amorphous In-Ga-Zn oxide (In:Ga:Zn = 4:1:1), In atom (with a share of the trapped electrons; neighbours O at 2.10, 2.14 and 2.41 Å; nearest metal Zn at 2.80 Å; 1.52 Å from the defect) at an O vacancy (charge 0; the missing O was bonded to 3 In and 2 Zn; nearest metals In at 1.5 Å, In at 2.3 Å, In at 2.4 Å, Zn at 2.4 Å and Zn at 2.5 Å); LAK ΔSCF on r2SCAN geometries (remark: not checked against measurements; a learned potential made the glass); In 3d XPS binding energy shift vs. the mean over In atoms in the defect-free film 0.11 eV
Al3Sc (Pm-3m), Cu substituting for Sc at the (111) antiphase boundary, shift vector (1/2)[1-10], taking its bulk site as zero; PBEsol on rescaled r2SCAN geometries (VASP) (remark: not checked against measurements; the reference site may not be converged; a lower structure may be missing); site energy at 1.2 Å from the fault center with 11 Al and 1 Sc neighbors -0.642 eV; E_site at d = 3.5 Å from the fault center (next to 12 Al) -0.143 eV
hydroxylated α-cristobalite SiO2(101) with 4.9 single silanols per nm², reaction O-SiMe2(NMe2)* + H → O-SiMe(NMe2)* + CH4 (ligand's removal by a hydrogen atom; following O-H* + SiMe2(NMe2)2 → O-SiMe2(NMe2)* + HNMe2; the grafted Si is bonded to one O of the surface), 1.63 nm² surface cell; RPBE//r2SCAN+rVV10 (remark: not checked against measurements); reverse barrier (largest rise from a minimum to a saddle) 1.89 eV
InGaZnO4 (P2/m), interstitial N, Ga and Zn ordered in rows, charge 0, spin 1/2, about Cs symmetry, nucleus: O with 1 Zn at 1.99 Å and 3 In at 2.13 to 2.18 Å, 3.84 Å from the atom with the most spin, mean of 2 alike; DD-PBE0 on HSE06 geometries; Fermi contact hyperfine coupling a_iso of ¹⁷O -4.08 MHz; ¹⁷O anisotropic HFCC A_aniso (A∥ = A_iso + 2A_aniso) -1.38 MHz; ¹⁷O CQ 0.99 MHz; local spin population from Voronoi analysis 0.007 electrons
wurtzite GaN (P63mc), As_{N}–Zn_{Ga} center, charge 0, spin 1/2, about Cs symmetry, nucleus: N with 3 Ga at 1.92 to 1.93 Å and 1 Zn at 1.96 Å, 3.25 Å from the atom with the most spin, mean of 2 alike; HSE; p-orbital spin population in the atom's PAW sphere 0.051 electrons
zinc-blende GaAs, N_{As}–Vac_{As} center, spin magnetic moments of 0 and 1 μB in charge states +3 and +2, respectively; r²SCAN (remark: one charge is never the lowest (negative U); other motions may carry the capture; one charge would lose its carrier to a band; such barriers missed their lab check, and real ones can be far lower); Marcus barrier for conduction-band electron capture by the +3 charge state 0.23 eV
OH- and NH-covered beta-phase Si3N4(0001) (6.0 and 6.0 per nm², respectively), surface O atom (bonded to Si, and to Mo of the adsorbate; accepting an H bond from N; level with the adsorbate-free surface's top heavy atom) beside intact adsorbed MoF6, coverage 0.67 × 10¹⁴ cm⁻²; r2SCAN+rVV10 (remark: the surface is metastable, as it has a lower form; a bond of the surface opens); O–Si bond length 1.63 Å; O–Mo(ads) bond length 1.90 Å; H-to-acceptor distance in the hydrogen bond received from nitrogen 1.87 Å
Ir in place of one Ru atom 0.8 Å below the stepped Ru(10-15) surface; rev-vdW-DF2 (remark: this method missed its lab check on pure metals); substitutional energy of Ir at the Ru site (μ_Ir and μ_Ru from the pure solids) -0.29 eV; segregation energy relative to the equivalent site 3.9 Å below the surface (negative if this site is favored) -0.09 eV
CoCl2(10-14) with one added CoCl2 unit, ligand transfer Cl* + Al(CH3)3 → CH3* + AlCl(CH3)2, which hands CH3 to the added Co atom (originally bonded to 4 Cl), 1.49 nm² surface cell; RPBE//r2SCAN+rVV10 (remark: not checked against measurements); adsorption energy of the reactant in the initial state, negative when bound -0.59 eV; ΔE (separated reactants → separated products) 0.00 eV
amorphous indium gallium oxide with an atomic In:Ga ratio of 2:1, In atom (bonded to 6 O at 2.07 to 2.37 Å), pristine structure from quench run 8; LAK on r2SCAN geometries (remark: such values missed their lab check, which had only other elements; a learned potential made the glass); quadrupole coupling constant C_Q of ¹¹⁵In -197 MHz
HfSSe on SnS2 with the Se plane at the interface (Se-Hf-S upward), sliding from AbC AbC to AbC BcA stacking, site letters run upward, cations lowercase and anions uppercase, layers constrained to equal in-plane lattice constants; r2SCAN+rVV10 (remark: not checked against measurements); interlayer binding energy in AbC AbC stacking 16.63 meV/Å^2; sliding energy barrier from AbC AbC stacking 20.69 meV per unit cell; area-normalized sliding barrier from AbC AbC stacking 1.773 meV/Å^2; sliding energy barrier from AbC BcA stacking 9.69 meV per unit cell; peak interlayer shear stress out of AbC AbC stacking 386 MPa
anatase TiO2 (I41/amd), N_{O}–Y_{Ti} center, Q = +1, S = 1/2, point group ~Cs; HSE; combined contribution of all nitrogen atoms to the net spin magnetisation 0.68 electrons; combined contribution of all oxygen atoms to the net spin magnetisation 0.35 electrons; combined contribution of all titanium atoms to the net spin magnetisation -0.03 electrons; combined contribution of all yttrium atoms to the net spin magnetisation 0.00 electrons
GeO2 in non-crystalline form, reaction Ge-O + HCl → Ge-Cl + H-O of one molecule with one Ge-O bond, one bond selected for low ETS, r = 1.75 Å, CN(attacked Ge) = 4 O, CN(leaving O) = 2 Ge, θ(Ge–O–Ge) = 128°; r2SCAN+rVV10 (remark: a learned potential made the glass; other bonds change too; the highest of 2 saddles; rough, as the saddle's unstable mode wasn't resolved; a higher saddle may lie on the way); ΔZPE‡ relative to the separated gas molecule and glass host 0.13 eV
amorphous indium zinc oxide with an atomic In:Zn ratio of 1:2, In atom (neighbours O at 2.08, 2.10, 2.11 and 2.16 Å; H at 1.83 Å; nearest metal Zn at 2.85 Å; 1.83 Å from the defect) at interstitial H (charge -1; as H on metal; nearest metals In at 1.8 Å, Zn at 1.9 Å, Zn at 2.1 Å, In at 2.9 Å and In at 2.9 Å); r2SCAN ΔSCF (remark: not checked against measurements; a learned potential made the glass; usually not the lowest form at this charge; without the cell's charged background, about 0.2 eV higher per unit of positive charge); In 3d XPS binding energy shift vs. the mean over In atoms in the defect-free film -0.33 eV
gas-phase dissociation ScPhCl2 → ScCl2 + Ph; ωB97M-V//ωB97X-D3(BJ) (remark: not checked against measurements; unsure, as CCSD(T) disagrees); 0 K bond dissociation energy 3.43 eV
Co (P63/mmc), decohesion at a (0001) layer of tantalum atoms substituting for cobalt, Γ_Ta = 4.78 nm⁻² (1 per 4 primitive 2D cells), cell charge q = 0, cleaved between atomic planes spaced by 1.98 Å; r2SCAN on rescaled PBEsol geometries (remark: not checked against measurements); change in rigid work of separation per Ta atom relative to the pure crystal 0.10 eV; maximum traction under rigid separation (estimated at the PBEsol peak-traction opening) 33.6 GPa; relative shift of the maximum traction from the pure-crystal value, estimated at the opening of maximum traction in PBEsol -3.2 %